First-principles data

monoclinic P21/c HfO2 with 3.12% cation-site Ca doping and 1.56% of O sites vacant for charge compensation, relaxed lattice parameters and positions (zero stress), one Hf31CaO63 SQS, no configurational averaging / DFT-LDA (remark: not checked against measurements) / shortest edge of the pseudocubic cell 5.060 Å / middle edge of the pseudocubic cell 5.145 Å / longest edge of the pseudocubic cell 5.227 Å
non-crystalline SiO2 carrying 4.1 OH per nm² of surface, C atom (in a molecule with no bond to the surface; bonded to 4 C) of intact adsorbed tBuCOOH, surface coverage 0.69 nm⁻² / r2SCAN+rVV10 (remark: one small patch, and a learned potential made the glass; the surface is metastable, as it has a lower form) / shortest bond length C-C 1.51 Å / longest bond length C-C 1.54 Å / height above the adsorbate-free surface's top heavy atom 0.0 Å
polar o-phase (Pca21) HfO2 (101) film with 8 layers of metal ions and vacuum on both sides, polar axis c, with 1 × (O²⁻ added on the positive face and O²⁻ taken off on the negative face) per 36 Å² cell / r2SCAN+rVV10 (remark: the same calculation in HSE06 missed its lab check; the k-mesh can miss a band edge) / ionisation energy (from the bulk band edge, polarization's positive face) 6.78 eV / ionisation energy (from the bulk band edge, polarization's negative face) 5.47 eV
[Pb(NH2OH)2(H2O)3]2+ cation in aqueous media, roughly square pyramidal, singlet, ligand bound by 1 O on N and 1 amine N, protonated at O on N and amine N; ligand, in any protonation state: hydroxylamine / B3LYP-D4/C-PCM with no outer waters / highest harmonic wavenumber 3841 cm-1
InAs in F-43m, undissociated screw dislocation, Burgers vector 1/2⟨110⟩, line along ⟨110⟩, core structure: glide set, reconstructed with a double period, dipole array with cores 21 Å apart / r²SCAN (remark: not checked against measurements) / smallest bond angle (at the core) 91 degrees / largest bond angle (at the core) 128 degrees / lowest change in an atom's Voronoi volume from the bulk (at the core) -3.9 % / highest change in an atom's Voronoi volume from the bulk (at the core) 8.8 %
Ga2O3 (amorphous), Ga atom (neighbours O at 1.82, 1.89, 1.95, 2.04 and 2.04 Å; nearest metal Ga at 3.11 Å; 2.0 Å from the defect) at an O vacancy (charge +2; the missing O was bonded to 3 Ga; nearest metals Ga at 1.7 Å, Ga at 2.0 Å, Ga at 2.0 Å, Ga at 3.0 Å and Ga at 3.5 Å) / r²SCAN (remark: such values missed their lab check; a learned potential made the glass; includes a lasting rearrangement of the glass; the sign means little, as η is near 1) / quadrupole coupling C_Q of ⁷¹Ga -9.5 MHz / field-gradient asymmetry η 0.95
InGaZnO4 in a low-density amorphous state at 5.53 g/cm³, nearest metal to an H on metal at interstitial H (charge -1) / HSE06 ΔSCF on r2SCAN geometries (remark: not checked against measurements; a learned potential made the glass; without the cell's charged background, about 0.2 eV higher per unit of positive charge; some sites include a lasting rearrangement of the glass; most sites probably have a lower form) / core-level Zn 2p binding-energy shift (relative to its element's mean in the defect-free film, lowest of 15 sites where that is Zn) -0.56 eV / core-level Zn 2p binding-energy shift (relative to its element's mean in the defect-free film, highest of 15 sites where that is Zn) 0.51 eV / core-level Zn 2p binding-energy shift (relative to its element's mean in the defect-free film, mean over the 8 sites where it's bonded to 3 O and 1 H) -0.15 eV / core-level Zn 2p binding-energy shift (relative to its element's mean in the defect-free film, mean over the 6 sites where it's bonded to 4 O and 1 H) 0.05 eV
Ge-doped polar orthorhombic (Pca2_1) Hf0.5Zr0.5O2 with Ge on 3.12% of the cation sites and uncompensated vacancies on 1.56% of the O sites, relaxed lattice parameters and positions (zero stress), one Zr16Hf15GeO63 SQS, no configurational averaging / r²SCAN (remark: not checked against measurements) / lattice constant a 5.275 Å / lattice constant b 5.045 Å / lattice constant c 5.091 Å
PhEt adsorbed on Mo(321), PhEt: ethylbenzene / rev-vdW-DF2 / zero-point energy change on adsorption -0.12 eV / net Bader charge on the adsorbate -1.09 e / work function change on adsorption (one adsorbate per 1.11 nm²) -0.78 eV / highest harmonic wavenumber of the adsorbate 3057 cm-1
amorphous In-Ga-Zn oxide (In:Ga:Zn = 2:1:1), O atom (bonded to 2 In and 1 Ga; 3.47 Å from the defect) at an O vacancy holding one H (charge -1; as H on metal; the missing O was bonded to 3 In and 1 Zn; nearest metals Zn at 1.9 Å, In at 2.2 Å, In at 2.2 Å, In at 2.8 Å and Zn at 3.5 Å) / r²SCAN (remark: such values missed their lab check; a learned potential made the glass; it may ionize in a larger cell; metals trap two of the electrons, and in HSE06 such forms are almost never as stable as charge +1) / quadrupole coupling C_Q of ¹⁷O 4.05 MHz / field-gradient asymmetry η 0.32
Ta in Im-3m, substitutional antimony / RPBE (remark: the same calculation in PBEsol missed its lab check) / isotropic principal value of the elastic dipole (positive if it expands the crystal) 3.4 eV
O-covered TiN(111) (1 ML O in the sites the next N layer would occupy), 1/3 of the O carrying H, MoOCl4 adsorbed, 0.93 nm² periodic slab, gas held at 10 Pa / transition-state theory on r2SCAN+rVV10 (remark: not checked against measurements; includes a rearrangement of the surface) / log10 of the equilibrium fractional coverage by the intact molecule, ignoring reactions (250 °C) 0.0